Relaxed structures from a DFT study of the aqueous cleavage of the Ge-O bond of Ge(OGeH3)2(OH)-OGeH3 (a cluster model of GeO2) by F⁻; 3 further explicit waters

They can include metastable forms and fragments. Learned potentials proposed many of the starting structures.

The reactants' complex (1 F, 4 Ge, 16 H and 7 O atoms, charge -1, singlet), relaxed in B3LYP-D4 in a continuum of water:
28
pbc="F F F"
O -1.467 -0.907 1.917
Ge -0.626 -0.986 0.376
O 1.07 -0.504 0.59
Ge 2.264 0.064 -0.678
O -0.767 -2.647 -0.192
Ge 0.466 -3.745 -0.966
O -1.386 0.112 -0.794
Ge -1.564 -0.115 -2.599
F -1.458 1.432 2.901
O 0.991 3.395 0.798
O 1.171 1.338 2.742
O -1.677 2.559 0.527
H -1.48 0.025 2.316
H 2.689 -1.179 -1.474
H 1.562 1.105 -1.559
H 3.405 0.656 0.157
H 0.724 -3.22 -2.386
H 1.733 -3.719 -0.098
H -0.23 -5.113 -0.96
H -1.876 1.298 -3.105
H -2.727 -1.095 -2.819
H -0.235 -0.665 -3.135
H 0.051 3.185 0.594
H 1.201 2.741 1.501
H 0.191 1.408 2.889
H 1.24 0.636 2.061
H -1.619 1.764 -0.046
H -1.649 2.18 1.445

The products' complex (1 F, 4 Ge, 16 H and 7 O atoms, charge -1, singlet), relaxed in B3LYP-D4 in a continuum of water:
28
pbc="F F F"
O -1.043 2.791 -0.744
Ge -0.077 1.524 0.127
O -0.857 0.474 1.369
Ge -0.765 0.697 3.168
O -0.486 0.259 -1.182
Ge -0.549 0.556 -2.958
O 0.684 -2.068 -0.671
Ge 0.994 -2.454 1.079
F 0.252 2.824 1.477
O 2.744 -0.622 -1.74
O -2.853 -1.174 0.532
O 1.712 1.446 -0.087
H -0.99 3.624 -0.25
H 0.706 0.817 3.594
H -1.395 -0.601 3.702
H -1.596 1.924 3.576
H -1.954 1.071 -3.323
H 0.535 1.579 -3.348
H -0.279 -0.815 -3.604
H 1.787 -1.299 1.711
H 1.828 -3.744 1.012
H -0.349 -2.681 1.788
H 0.167 -1.22 -0.8
H 2.058 -1.259 -1.417
H -2.686 -1.329 -0.409
H -2.113 -0.578 0.81
H 1.979 0.755 -0.732
H 2.543 -0.497 -2.68

An intermediate (1 F, 4 Ge, 16 H and 7 O atoms, charge -1, singlet), relaxed in B3LYP-D4 in a continuum of water:
28
pbc="F F F"
O -2.321 -1.545 0.421
Ge -0.919 -0.393 0.437
O -1.087 1.246 -0.289
Ge -1.951 2.652 0.483
O -0.245 -1.107 -1.135
Ge 0.7 -2.648 -1.181
O 0.594 -0.775 1.344
Ge 0.817 -0.678 3.146
F -1.664 0.304 2.069
O 0.046 0.141 -3.493
O 2.717 0.568 0.081
O 1.113 2.04 -1.714
H -2.877 -1.366 1.195
H -1.166 3.127 1.714
H -3.394 2.245 0.816
H -1.915 3.708 -0.637
H 0.163 -3.604 -0.102
H 2.19 -2.335 -0.96
H 0.464 -3.211 -2.595
H -0.251 -1.538 3.839
H 0.775 0.791 3.594
H 2.223 -1.275 3.34
H -0.109 -0.327 -2.627
H 0.578 -0.476 -4.016
H 2.005 0.054 0.523
H 2.233 1.098 -0.591
H 0.955 1.482 -2.504
H 0.324 1.823 -1.159

An intermediate (1 F, 4 Ge, 16 H and 7 O atoms, charge -1, singlet), relaxed in B3LYP-D4 in a continuum of water:
28
pbc="F F F"
O -1.094 0.255 -1.713
Ge -0.476 -0.895 -0.586
O -0.716 -0.702 1.185
Ge -1.256 -2.024 2.31
O 0.804 -2.057 -1.031
Ge 2.469 -1.695 -1.653
O 1.212 0.52 -0.169
Ge 1.949 0.781 1.49
F -1.791 -2.194 -0.717
O -2.033 1.707 1.675
O -3.076 1.78 -0.927
O 0.418 2.34 -2.005
H -2.456 1.823 0.795
H -2.785 -2.148 2.224
H -0.803 -1.523 3.691
H -0.544 -3.325 1.908
H 3.409 -1.414 -0.471
H 2.413 -0.529 -2.652
H 2.857 -3.01 -2.357
H 2.183 -0.629 2.031
H 0.977 1.61 2.338
H 3.265 1.534 1.228
H 1.126 1.326 -0.737
H -1.522 0.874 1.567
H -2.325 1.182 -1.246
H -2.927 2.628 -1.371
H -0.211 1.54 -1.989
H 0.933 2.247 -2.82

An intermediate (1 F, 4 Ge, 16 H and 7 O atoms, charge -1, singlet), relaxed in B3LYP-D4 in a continuum of water:
28
pbc="F F F"
O 0.301 -1.732 1.225
Ge -0.876 -0.532 0.836
O -1.846 -0.62 -0.668
Ge -3.637 -0.372 -0.77
O 0.523 0.421 -0.561
Ge 0.319 0.44 -2.382
O -0.88 1.036 1.698
Ge -0.644 2.681 0.978
F -2.277 -1.17 1.889
O 1.742 -2.804 -0.699
O 3.029 0.634 0.373
O 2.361 -0.846 2.524
H 1.538 -1.218 2.049
H -3.871 -0.012 -2.246
H -4.036 0.78 0.167
H -4.344 -1.686 -0.394
H 1.632 1.058 -2.896
H 0.152 -1.007 -2.865
H -0.891 1.325 -2.685
H -1.317 3.607 2.009
H -1.355 2.759 -0.382
H 0.858 2.988 0.872
H 2.903 0.077 1.189
H 1.402 -2.461 -1.537
H 1.47 0.493 -0.255
H 3.652 0.137 -0.178
H 1.168 -2.366 0.005
H 2.924 -1.612 2.705

A reactant or product on its own (1 F, 3 Ge, 7 H and 3 O atoms, singlet), relaxed in B3LYP-D4 in a continuum of water:
14
pbc="F F F"
O -2.74 -0.951 1.083
Ge -1.301 -0.073 0.562
F -1.658 1.657 0.725
O -0.057 -0.458 1.718
Ge 1.77 -0.297 1.613
O -0.942 -0.361 -1.121
Ge 0.272 0.404 -2.268
H -3.496 -0.82 0.485
H 2.068 1.046 0.933
H 2.201 -0.346 3.083
H 2.267 -1.497 0.796
H -0.247 -0.021 -3.645
H 0.223 1.92 -2.038
H 1.639 -0.202 -1.924
